| Formula | Symmetry | Functional | Result |
|---|---|---|---|
| orthorhombic Ca2CoO4 | #71 | r2SCAN+U | 3d-projected local density of states at the Fermi level per eV per calcium atom 0.019; 3d-projected local density of states at the Fermi level per eV per cobalt atom 0.42; 2p-projected local density of states at the Fermi level per eV per oxygen atom 0.29 |
| Ni5Ge | Cmmm | r2SCAN meta-GGA | unscreened Drude plasma energy 4.55 eV; smallest eigenvalue of the unscreened plasma frequency tensor 4.28 eV; lowest bulk plasmon energy 18.23 eV; plasmonic quality factor −ε_1/ε_2 at 633 nm 0.45; percentage of solar radiation absorbed by an opaque slab 32 %; visible light transmission (VLT) through a 10 nm film 21 % |
| monoclinic K2Tl2IrO6 | #12 | r2SCAN meta-GGA | average Bader volume of K 19.3 Å^3; average Bader volume of Tl 18.3 Å^3; average Bader volume of Ir 11.8 Å^3; average Bader volume of O 14.3 Å^3 |
| monoclinic BaFe(PO4)F2 | #14 | r2SCAN+U | Pugh ratio (K/G) 1.96; v_l 5.62 km/s; sound velocity v_T (shear mode) 3.09 km/s; Debye-averaged speed of sound 3.45 km/s; Debye temperature 436 K; minimum phonon thermal conductivity 1.2 W/mK |
| tetragonal Fr2KCmF6 | #87 | r2SCAN meta-GGA | size of the spin moment μ_S per curium atom with spin-orbit interaction included 6.18 μB; total spin magnetic moment with spin-orbit coupling 6.83 μB per formula unit |
| Ag2MoO5 | C2/c | r2SCAN meta-GGA | minimum molybdenum–oxygen bond distance d_min 1.76 angstrom; minimum silver–oxygen bond distance d_min 2.08 angstrom |
| LaBO3 | P-1 | HSE06 hybrid DFT | calculated minimum direct band gap 6.83 eV; calculated band gap in the presence of spin-orbit coupling 6.83 eV |
| hexagonal LiAuC2 | #187 | r2SCAN meta-GGA | m* of holes parallel to the (001) plane 3.3 m₀; m_h* along c 0.39 m₀ |